r2SCAN meta-GGA gives monoclinic InCrCl$_{6}$ (C2) a total magnetic moment per atom of 0.0 Bohr magnetons per atom.
HSE06 hybrid DFT predicts that IrEr7I12 (R-3) has a volume of 38 A^3/atom.
r²SCAN+rVV10 predicts that monoclinic LiSr$_{2}$ReN$_{4}$ (P2$_{1}$/m) has a compression modulus of 87 GPa.
r2SCAN meta-GGA predicts that monoclinic CaAu$_{4}$Ge$_{2}$ (C2/m) has a total magnetic moment per atom of 0.0 Bohr magnetons per atom.
Meep, on r²SCAN predicts that orthorhombic Y$_{11}$Ag$_{4}$In$_{9}$ (Cmmm) has an ER of the wire-grid polarizer (WGP) at 365 nm of 25.4 dB and a wire grid polarizer transmission (365 nm) of 66 %.
r2SCAN meta-GGA predicts that rhombohedral Mg$_{3}$Si$_{9}$B$_{36}$C (R3m) has a theoretical VBM–CBM gap of 1.2 eV.
HSE06+D3 predicts that rhombohedral Bi$_{2}$SnSe$_{4}$ (R$\bar{3}$m) has a theoretical E$_{g}$^dir of 0.52 eV, a crystallographic density D$_{x}$ of 7.49 g/cc and an energy above the convex hull of competing phases of 10 meV per atom.
HSE06 hybrid DFT predicts that triclinic Na$_{2}$Ni$_{3}$O$_{5}$ (P$\bar{1}$) has a total magnetic moment per atom of 0.0 Bohr magnetons per atom.